Simulation summary

hydrolysis of the Si–C bond in Si(OH)F2-CH2SiH3 (a cluster model of SiC or SiCO) by water in aqueous solution, model with 3 extra explicit waters, reacting associatively in pure water by LC-ωPBE-D3(BJ)/SMD//B3LYP-D4 (remark: this method missed its lab check; in ωB97M-V/SMD it lies below a neighboring minimum, so is no barrier from that side) → G(TS1) − G(separated reactants) for Si–O formation at 25 °C 37.5 kJ mol⁻¹
aqueous Si–H oxidation of SiH2F-H with H2O2 as the oxidant, stepwise oxidation mechanism, 3 additional explicit waters, etchant concentration 1 mol/L by ωB97M-V/C-PCM//B3LYP-D4 (remark: this method missed its lab check; no saddle was found, so a constrained structure stands in for it; in ωB97M-V/SMD it lies below a neighboring minimum, so is no barrier from that side) → G(TS1) − G(separated reactants) for Si–O formation at 25 °C 21.0 kJ mol⁻¹
aqueous In–P oxidation reaction between Br2 and the InCl2(H2O)–PH2 molecular cluster model of InP, stepwise oxidation mechanism, 3 additional explicit waters, etchant concentration 1 mol/L by ωB97M-V/SMD//B3LYP-D4 (remark: this method missed its lab check; no saddle was found, so a constrained structure stands in for it; includes the metal's uptake of water; the metal may hold too few waters) → Gibbs energy of the first transition state relative to the separated reactants (P-Br forms and Br-Br breaks, 25 °C) 23.5 kJ/mol
Si-F bond cleavage in Si(SiH3)3-F (cluster model of halogen-etched Si) by aqueous OH⁻, no further explicit waters, etchant at 1 mol/L, associative path by r2SCAN-D4/SMD//B3LYP-D4 (remark: this method missed its lab check; no saddle was found, so a constrained structure stands in for it; with so few waters the separated reactants lie too high, so the etchant seems too reactive) → G(TS1) − G(separated reactants) for Si–O formation at 25 °C 17.8 kJ mol⁻¹
aqueous Ga–As oxidation reaction between H2O2 and the GaCl2(H2O)–AsH2 molecular cluster model of GaAs, stepwise oxidation mechanism, 3 additional explicit waters, etchant concentration 1 mol/L by ωB97M-V/SMD//B3LYP-D4 (remark: this method missed its lab check; probably too high, as this functional overestimates saddles with a long O-O bond; includes the metal's uptake of water; the metal may hold too few waters) → Gibbs energy of the first transition state relative to the separated reactants (As-O forms, O-O breaks and 3 H transfers, 25 °C) 106.3 kJ/mol
Si–C bond cleavage by aqueous F⁻ in the low-k organosilicate cluster model SiF3-CH3, no further explicit waters, etchant at 1 mol/L, associative path by ωB97M-V/SMD//B3LYP-D4 (remark: this method missed its lab check; no saddle was found, so a constrained structure stands in for it; in ωB97M-V/SMD it lies below a neighboring minimum, so is no barrier from that side; with so few waters the separated reactants lie too high, so the etchant seems too reactive) → G(TS1) − G(separated reactants) for Si–F formation at 25 °C 15.3 kJ mol⁻¹
B–O bond cleavage in BF2-OSi(OH)3 (a borosilicate glass cluster model) by HF2⁻ in aqueous solution, microsolvated by 3 extra waters, 1 mol/L etchant, associative route by PBE0-D3(BJ)/SMD//B3LYP-D4 (remark: this method missed its lab check; no saddle was found, so a constrained structure stands in for it) → ΔG at 25 °C from the separated reactants to the first transition state (B–F bond formation with hydrogen transfer) 5.6 kJ mol⁻¹, free energy at 25 °C of the transition state TS2 for B–O cleavage with 2-fold H transfer relative to the reactants at infinite separation 43.2 kJ mol⁻¹
the aqueous cleavage of the Si-Si bond of SiHF-Si on an edge of a ten-atom cage cut from silicon and capped with H, as on a (100) face (a cluster model of silicon) by HF2⁻, 3 further explicit waters, etchant at 1 mol/L, associative path by PBE0-D3(BJ)/SMD//B3LYP-D4 (remark: this method missed its lab check; no saddle was found, so a constrained structure stands in for it) → G(TS1) − G(separated reactants) for Si–F formation at 25 °C 43.1 kJ mol⁻¹